crystal; space group; system; method; bulk modulus [GPa]
Lu3SnB; Pm-3m; -; DFT (r2SCAN); 77
Mg1 Na1 O4 V1; R3̄; -; DFT (r2SCAN); 72
Cs3PS3; R3m; -; r2SCAN+rVV10; 18
Al4 Co1 La1; Pmma; -; DFT (r2SCAN); 90
Ag2BaTe2; I4/mmm; no spin; r2SCAN+rVV10; 46
Eu1 Ge2 Li5; R3̄m; -; r2SCAN+rVV10; 30
Cu1 Lu1 Sn1; F4̄3m; -; DFT (r2SCAN); 89
Tl2PbTe2; R-3m; -; r2SCAN+rVV10; 29
Hf2Rh3Si2; Pbam; -; DFT (PBE); 198
As3 Ge1 Nb4; C2; -; DFT (r2SCAN); 167
B1 Ni1 Ta1; Cmcm; -; DFT (PBE); 255
La1 Ru2 Si2; I4/mmm; -; DFT (r2SCAN); 126
ReMnB4; P-6m2; -; DFT (PBE); 311
ScIrF6; Fm-3m; -; DFT (r2SCAN); 112
Pd2 Ti1; Immm; -; DFT (r2SCAN); 178
BaAuCd; P63/mmc; -; DFT (r2SCAN); 39